Computed values

Formula; Space group; Case; Functional; Remark; Result
Hf3Se5Te; R3; two-dimensional crystal, 1-layer slab; HSE06@PBE; -; theoretical band-gap energy 1.06 eV
Mg2Cu3Si; P63/mmc; (10-10) slab, film 4.3 angstroms in thickness; r2SCAN; -; work function φ 3.94 eV
W3MoSe8; Pmm2; neutral vacant selenium site (site 4 of 4), 24-atom simulation cell; HSE06@PBE; -; "theoretical widest band gap in the vicinity of the Fermi level 0.975 eV; theoretical energy separation between the highest filled and lowest empty states 0.975 eV"
HfZrNb2O8; P422; -; MACE-MPA-0 (machine-learned potential); -; formation energy from the elements -3.02 eV atom⁻¹
TiPdGe; P-62m; (10-10) surface, 9.5 Å film; PBEsol; -; "avg. NN distance rNN 2.533 Å; film thickness (nucleus to nucleus) 8.155 Å; smallest interatomic separation 2.417 Å"
AlSc2N3; I4/mmm; (001) slab, film 19.6 angstroms in thickness; MACE-MPA-0 (machine-learned potential); -; surface energy 1.09 J/m2
Li2In5Ag; I4/mmm; -; PET-OMat-S (machine-learned potential); -; "transverse acoustic velocity vT in polycrystalline form 1.489 km s⁻¹; elastic Debye temperature θD 177.4 K"
chalcopyrite CuGaSe2; I-42d; (110) surface, 10.1 Å film; HSEsol; -; ionisation energy 5.98 eV
ScGaN2; Fd-3m; (001) slab, film 8.7 angstroms in thickness; PBEsol; -; "avg. NN distance rNN 2.129 Å; film thickness (nucleus to nucleus) 6.601 Å; smallest interatomic separation 2.069 Å"
Y2ScSb3; Immm; -; MACE-MPA-0 (machine-learned potential); -; formation energy from the elements -1.07 eV atom⁻¹
Bi2Sb2S3Te3; -; lead-for-antimony substitution (site 1 of 2) in a sheet, 1 out of 4; r2SCAN; doubtful: it includes the strain energy of another functional's geometry; ΔE_sub -0.04 eV
Sb4SeTe5; P-1; neutral selenium-on-tellurium antisite (site 1 of 3), 30-atom supercell, referenced to the pure elements; LDA; doubtful: it includes the strain energy of another functional's geometry; formation energy -0.10 eV
GeSi5N8; Pm; neutral nitrogen self-interstitial, 42-atom supercell, referenced to the pure elements; r2SCAN; doubtful: it includes the strain energy of another functional's geometry; formation energy 5.11 eV
InGa2AlO6; Cm; -; LDA; doubtful; harmonic mean of the directional hole effective masses 3.785 m0
lithium nitrate; R-3c; -; PW91; -; "theoretical widest band gap in the vicinity of the Fermi level 3.106 eV; theoretical energy separation between the highest filled and lowest empty states 3.106 eV"
Sn2GeSi; Cm; (010) slab, film 5.5 angstroms in thickness; rSCAN; doubtful: it includes the strain energy of another functional's geometry; surface energy 0.33 J/m2
hafnium zirconate; P21/c; (001) slab, film 5.3 angstroms in thickness; HSE06@PBE; -; electron affinity χ 2.55 eV
NiCuO4; Imma; (110) slab, film 6.0 angstroms in thickness; r2SCAN; -; "DOS near EF (about ±0.2 eV) 0.402 states/eV per atom; spin polarization near the Fermi level -96.09 %; maximum local spin moment 0.406 μ_B"
fluorite-type Al2Cu; -; tin-for-aluminum substitution, 1 out of 16; SevenNet-0 (machine-learned potential); -; ΔE_sub 0.56 eV
CrSn2; P6422; -; SevenNet-0 (machine-learned potential); -; lowest zone-centre optic mode frequency (negative when imaginary) -55.34 cm^-1
Mg3CdZn2O6; P3m1; neutral Mg vacancy (site 1 of 3), 36-atom cell, from the pure elements; PET-OMat-S+D3(BJ) (machine-learned potential); -; formation energy 8.68 eV
PtNiAl3; P3m1; -; r2SCAN; -; theoretical band-gap energy 0.00 eV
PtSSe; P-3m1; neutral platinum self-interstitial, 24-atom simulation cell; PBE+D3(BJ); -; maximum host-atom displacement Δr_max 0.510 Å
GeSn2N4; I-42d; -; SevenNet-l3i5 (machine-learned potential); -; B0 138 GPa
cubic lithium zinc antimonide; -; silicon-for-antimony substitution, 1 out of 8; r2SCAN; -; "cell parameter a 6.278 Å; mean dopant–neighbour distance over the 8 closest atoms 2.563 Å; ΔV_atom/V_atom -3.055 %"
SnSi2Ge3; I-4m2; under +1% of biaxial strain in the (001) plane; r2SCAN; -; "theoretical widest band gap in the vicinity of the Fermi level 0.400 eV; theoretical energy separation between the highest filled and lowest empty states 0.400 eV"
HfVSe4; P2/m; -; PBE; -; magnetic moment per atom 0.19 μB/atom
Ba2SrO3; P-3m1; La substituting for Ba, 25% La; PBE; -; "theoretical widest band gap in the vicinity of the Fermi level 2.048 eV; theoretical energy separation between the highest filled and lowest empty states 0.000 eV"
NiCuAl; -; (110) slab, with a thickness of about 12 Å; PBEsol; -; theoretical band-gap energy 0.00 eV
alpha-molybdic anhydride; Pnma; two-dimensional crystal, 1-layer slab; LDA; -; effective mass of electrons 0.45 m0
CsNaAu2; P4/mmm; (110) surface, 11.1 Å film; revPBE; doubtful: it includes the strain energy of another functional's geometry; surface energy 0.06 J/m2
rocksalt yttrium monosulphide; Fm-3m; (001) slab, film 10.9 angstroms in thickness; PBEsol; -; work function φ 2.49 eV